Calculated properties

| Formula | Case | Theory | Remark | Result |
|---|---|---|---|---|
| amorphous In-Ga-O with In:Ga = 2:1 | In atom (bonded to 5 O; 3.90 Å from the defect) at interstitial H (charge -1; as H on metal; nearest metals Ga at 1.5 Å, Ga at 2.6 Å, Ga at 2.9 Å, In at 2.9 Å and In at 3.3 Å) | HSE06 on r²SCAN geometries | such values missed their lab check, which had only other elements; a learned potential made the glass; usually not the lowest form at this charge; includes a lasting rearrangement of the glass; the sign means little, as η is near 1 | ¹¹⁵In quadrupole coupling C_Q (eQV_zz/h) 261 MHz |
| amorphous In-Ga-Zn-O (In:Ga:Zn = 2:1:2) | In atom (with a share of the trapped electrons; neighbours O at 2.02, 2.08, 2.13 and 2.44 Å; nearest metal Zn at 2.72 Å; 2.02 Å from the defect) at an O vacancy (charge 0; the missing O was bonded to 1 In and 3 Zn; nearest metals Zn at 1.5 Å, Zn at 1.6 Å, In at 2.0 Å, Zn at 3.1 Å and Ga at 3.6 Å) | LAK on r²SCAN geometries | such values missed their lab check, which had only other elements; a learned potential made the glass; the sign means little, as η is near 1 | ¹¹⁵In quadrupole coupling C_Q (eQV_zz/h) 187 MHz; asymmetry η_Q of the quadrupole coupling tensor 0.96 |
| amorphous In-Ga-Zn-O (In:Ga:Zn = 1:1:2) | In atom (bonded to 6 O; 3.95 Å from the defect) at an O vacancy (charge +2; the missing O was bonded to 3 In and 1 Zn; nearest metals In at 2.1 Å, In at 2.2 Å, Zn at 2.4 Å, In at 2.8 Å and Zn at 3.5 Å) | HSE06 on r²SCAN geometries | such values missed their lab check, which had only other elements; a learned potential made the glass; includes a lasting rearrangement of the glass | ¹¹⁵In quadrupole coupling C_Q (eQV_zz/h) -66 MHz |
| amorphous In-Ga-Zn-O (In:Ga:Zn = 4:2:3) | In atom (with a share of the trapped electrons; neighbours O at 2.12, 2.20, 2.21, 2.23 and 2.29 Å; nearest metal In at 2.81 Å; 2.09 Å from the defect) at an O vacancy (charge 0; the missing O was bonded to 3 In; nearest metals In at 1.5 Å, In at 2.1 Å, In at 2.5 Å, Zn at 2.8 Å and Zn at 3.3 Å) | LAK on r²SCAN geometries | such values missed their lab check, which had only other elements; a learned potential made the glass; the sign means little, as η is near 1 | ¹¹⁵In quadrupole coupling C_Q (eQV_zz/h) 88 MHz; asymmetry η_Q of the quadrupole coupling tensor 0.71 |
| amorphous In-Ga-O with In:Ga = 1:2 | In atom (bonded to 5 O at 2.08 to 2.21 Å), defect-free, quenched sample 2 | HSE06 on r²SCAN geometries | such values missed their lab check, which had only other elements; a learned potential made the glass; the sign means little, as η is near 1 | ¹¹⁵In quadrupole coupling C_Q (eQV_zz/h) -203 MHz |
| In2O3 in the amorphous phase | In atom (bonded to 5 O at 2.08 to 2.26 Å), defect-free, quenched sample 2 | LAK on r²SCAN geometries | such values missed their lab check, which had only other elements; a learned potential made the glass | ¹¹⁵In quadrupole coupling C_Q (eQV_zz/h) -117 MHz |
| InGaZnO4 (amorphous, quench rate = 270 K/ps) | In atom (bonded to 6 O; 3.91 Å from the defect) at an O vacancy holding one H (charge -1; as H on metal; the missing O was bonded to 2 In, 1 Ga and 1 Zn; nearest metals Ga at 1.8 Å, Zn at 1.9 Å, In at 2.3 Å, In at 3.5 Å and In at 3.6 Å) | HSE06 on r²SCAN geometries | such values missed their lab check, which had only other elements; a learned potential made the glass; metals trap two of the electrons, and in HSE06 such forms are almost never as stable as charge +1; includes a lasting rearrangement of the glass | ¹¹⁵In quadrupole coupling C_Q (eQV_zz/h) -141 MHz |
| amorphous In-Ga-Zn-O (In:Ga:Zn = 3:1:1) | In atom (bonded to 5 O and 1 H; to 6 O without the defect; 2.15 Å from the defect) at an O vacancy holding one H (charge -1; as H on metal; the missing O was bonded to 2 In and 1 Ga; nearest metals Ga at 1.9 Å, In at 2.2 Å, In at 2.5 Å, In at 3.5 Å and In at 3.7 Å) | HSE06 on r²SCAN geometries | such values missed their lab check, which had only other elements; a learned potential made the glass; it may ionize in a larger cell; metals trap two of the electrons, and in HSE06 such forms are almost never as stable as charge +1 | ¹¹⁵In quadrupole coupling C_Q (eQV_zz/h) 270 MHz |
| amorphous In-Ga-Zn-O (In:Ga:Zn = 1:2:1) | In atom (bonded to 6 O; 3.93 Å from the defect) at interstitial H (charge -1; as a hydroxyl; nearest metals Zn at 2.4 Å, Ga at 2.5 Å, Zn at 2.6 Å, Ga at 2.7 Å and Zn at 2.7 Å) | HSE06 on r²SCAN geometries | such values missed their lab check, which had only other elements; a learned potential made the glass; it may ionize in a larger cell; metals trap two of the electrons, and in HSE06 such forms are almost never as stable as charge +1; the sign means little, as η is near 1 | ¹¹⁵In quadrupole coupling C_Q (eQV_zz/h) 122 MHz |
| amorphous In-Zn-O with In:Zn = 1:1 | In atom (bonded to 6 O; to 5 O without the defect; 2.78 Å from the defect) at an O vacancy holding two H (charge +2; as one H on metal and a hydroxyl; the missing O was bonded to 4 In; nearest metals In at 2.0 Å, In at 2.1 Å, In at 2.4 Å, In at 2.6 Å and In at 3.5 Å) | LAK on r²SCAN geometries | such values missed their lab check, which had only other elements; a learned potential made the glass | ¹¹⁵In quadrupole coupling C_Q (eQV_zz/h) 284 MHz |
| amorphous In-Ga-Zn oxide (In:Ga:Zn = 2:2:1) | In atom (bonded to 5 O; 3.04 Å from the defect) at interstitial H (charge +1; as a hydroxyl; nearest metals Ga at 2.5 Å, Zn at 2.6 Å, In at 2.8 Å, In at 2.8 Å and In at 3.0 Å) | HSE06 on r²SCAN geometries | such values missed their lab check, which had only other elements; a learned potential made the glass; the sign means little, as η is near 1 | ¹¹⁵In quadrupole coupling C_Q (eQV_zz/h) -117 MHz |
| amorphous In-Ga-Zn-O (In:Ga:Zn = 2:1:1) | In atom (bonded to 5 O; 3.13 Å from the defect) at interstitial H (charge -1; as a hydroxyl; nearest metals In at 2.5 Å, In at 2.7 Å, Zn at 2.8 Å, Zn at 2.8 Å and In at 2.9 Å) | DFT (r2SCAN) | such values missed their lab check, which had only other elements; a learned potential made the glass; the structure isn't a minimum in HSE06; metals trap two of the electrons, and in HSE06 such forms are almost never as stable as charge +1; includes a lasting rearrangement of the glass; the sign means little, as η is near 1 | ¹¹⁵In quadrupole coupling C_Q (eQV_zz/h) 215 MHz; asymmetry η_Q of the quadrupole coupling tensor 1 |